{"compound": "fluorine substituting for oxygen in amorphous InGaZnO4 with a low density of 5.53 g/cm³", "system": "at an O site originally bonded to Zn at 2.07 Å, In at 2.09 Å, In at 2.15 Å, Zn at 2.17 Å", "method": "DFT (r2SCAN)", "remark": "a learned potential made the glass; not checked against measurements; one site in one model", "Fermi level, counted upwards from the conduction band minimum, at which the ion takes two electrons and parts into a neutral O vacancy and a distant ion (charge +1) [eV]": 0.35}
{"compound": "F_O in amorphous In-Ga-Zn-O (In:Ga:Zn = 1:3:2)", "system": "at an O site originally bonded to Ga at 1.87 Å, In at 2.07 Å, In at 2.07 Å", "method": "hybrid DFT (HSE06)", "remark": "a learned potential made the glass; not checked against measurements; one site in one model", "Fermi level, counted upwards from the conduction band minimum, at which the ion takes two electrons and parts into a neutral O vacancy and a distant ion (charge +1) [eV]": 0.10}
{"compound": "Cl_O in amorphous In-Ga-Zn-O (In:Ga:Zn = 2:1:1)", "system": "mean over sites", "method": "HISS", "remark": "a learned potential made the glass; not checked against measurements; the sites that gave a value needn't be typical", "Fermi level, counted upwards from the conduction band minimum, at which the ion takes two electrons and parts into a neutral O vacancy and a distant ion (charge +1) [eV]": 0.11}
{"compound": "fluorine incorporated in place of oxygen in an amorphous Ga-Zn-O network (Ga-to-Zn ratio of 1 to 5)", "system": "at an O site originally bonded to Ga at 1.82 Å, Ga at 1.84 Å, Zn at 1.98 Å", "method": "hybrid DFT (HSE06)", "remark": "a learned potential made the glass; not checked against measurements; one site in one model", "Fermi level, counted upwards from the conduction band minimum, at which the ion takes two electrons and parts into a neutral O vacancy and a distant ion (charge +1) [eV]": 0.34}
{"compound": "chlorine incorporated in place of oxygen in an amorphous Ga-Zn-O network (Ga-to-Zn ratio of 5 to 1)", "system": "at an O site originally bonded to Ga at 1.87 Å, Ga at 1.93 Å, Ga at 1.95 Å", "method": "DFT (r2SCAN)", "remark": "a learned potential made the glass; not checked against measurements; one site in one model; includes a lasting rearrangement of the glass", "Fermi level, counted upwards from the conduction band minimum, at which the ion takes two electrons and parts into a neutral O vacancy and a distant ion (charge +1) [eV]": -0.12}
{"compound": "chlorine incorporated in place of oxygen in an amorphous In-Ga-O network (In-to-Ga ratio of 1 to 1)", "system": "at an O site originally bonded to Ga at 2.02 Å, In at 2.09 Å, In at 2.17 Å, In at 2.33 Å", "method": "DFT (r2SCAN)", "remark": "a learned potential made the glass; not checked against measurements; one site in one model", "Fermi level, counted upwards from the conduction band minimum, at which the ion takes two electrons and parts into a neutral O vacancy and a distant ion (charge +1) [eV]": 0.27}